DFT results

Formula  Symmetry  Case  Method  Remark  Result
CoPdPt₂N  #123  -  DFT (PBEsol)  -  mean density of states in a window of roughly ±0.2 eV centred on EF 1.241 states/eV per atom; DOS spin polarization near EF -39.05 %; largest local magnetic moment (spin contribution) 1.335 μB
HgZn₄SSe₄  #119  -  DFT (PBEsol)  -  E_f -0.59 eV atom⁻¹
Ti₃Se₂S₄  #12  at p = 1 GPa  HISS  doubtful  calculated smallest direct gap 1.260 eV
Na₂AgAsS₄  #82  -  rev-vdW-DF2  doubtful  electron band mass 1.71 m_0